DFT results

With r2SCAN+rVV10, we obtain for Cs₂MnSe₄Zr (Fddd) a principal EFG component V_zz at the Cs site of 4.44 ×10²¹ V/m², a Cs-site field-gradient asymmetry parameter of 0.16, a Cs quadrupolar coupling magnitude of 0.368 MHz, a maximum cesium nuclear quadrupole resonance (NQR) frequency of 0.079 MHz, a principal EFG component V_zz at the Mn site of -3.05 ×10²¹ V/m² and a Mn-site field-gradient asymmetry parameter of 0.04. With r²SCAN, we obtain for PtRhSn₂ (Pmc2₁) a DOS at E_F of 0.23 per eV per atom. With r²SCAN, we obtain for In₉Ir₄Y₁₁ (Cmmm) a mean Bader atomic volume of yttrium of 16.9 Å^3, a mean Bader atomic volume of iridium of 28.6 Å^3 and a mean Bader atomic volume of indium of 31.6 Å^3. With r²SCAN, we obtain for In₃Y₁₂Zr (P4/mmm) a computed E_g of 0.0 eV. Calculations on Al₄Co₃Cu (P4/mmm) with r²SCAN yield a Drude plasma energy ħΩ_p of 3.94 eV, an RMS Fermi velocity of 5.57 ×10⁵ m/s, a figure of merit ρ_0λ of 18.4 ×10⁻¹⁶ Ω m², a minimum plasma frequency of 3.84 eV, a plasma frequency along the direction where it is highest of 4.00 eV and a resistivity × MFP along the best axis of 18.0 ×10⁻¹⁶ Ω m². With r²SCAN, we obtain for GaNiV₂ (Immm) an ε″ (interband, 3 eV) of 20 and an ε″ (interband, 5 eV) of 11. With r²SCAN, we obtain for CoMn₄Ta₅ (P4/mmm) a bulk modulus of 246 GPa. With r²SCAN, we obtain for Al₄BaPt (Pmma) a mean Bader atomic volume of barium of 28.3 Å^3, a mean Bader atomic volume of platinum of 40.1 Å^3 and a mean Bader atomic volume of aluminum of 15.8 Å^3. With r²SCAN, we obtain for CLa₄Zn (C2/c) an average partial charge on lanthanum by Bader partitioning of 0.88 e, an average partial charge on zinc by Bader partitioning of -1.53 e and an average partial charge on carbon by Bader partitioning of -1.98 e. With r²SCAN, we obtain for Ga₃YZn (C2) a principal EFG component V_zz at the Y site of 2.74 ×10²¹ V/m², an Y-site field-gradient asymmetry parameter of 0.20, a principal EFG component V_zz at the Zn site of -3.39 ×10²¹ V/m², a Zn-site field-gradient asymmetry parameter of 0.43, a Zn quadrupolar coupling magnitude of 9.99 MHz and a maximum zinc nuclear quadrupole resonance (NQR) frequency of 2.90 MHz. Calculations on Sr2PtBr8 (C2/m) with r2SCAN+rVV10 shifted to the HSE06 gap yield a n(589 nm) at 22° from the a axis of 2.16, an index of refraction for b-polarized light (589 nm) of 2.25 and a principal index of refraction at λ = 589 nm with vibration direction 25° from c of 2.38. With r2SCAN+rVV10, we obtain for Ba₂IrRhSi₂ (P4̄m2) a shear modulus μ of 23.7 GPa, a Young's modulus of 58.4 GPa, a Poisson's ratio of 0.23, a density of 6.28 g/cm3, a bulk modulus of elasticity of 26.6 GPa and a universal anisotropy index A^U of 6.1.